{"compound": "Al(CH₃)₂ adsorbed on the mixed aluminum/scandium-terminated (111) face of Al₃Sc already covered with 8.6 bromine atoms per square nanometer", "system": "lateral cell area: 1.16 nm²", "method": "rev-vdW-DF2", "remark": "the layer rearranges into a higher form than its reference, and a lower one may exist; an adsorbed state may be short-lived", "Al–C bond length in the adsorbate [Å]": 1.96, "C–H bond length in the adsorbate [Å]": 1.10}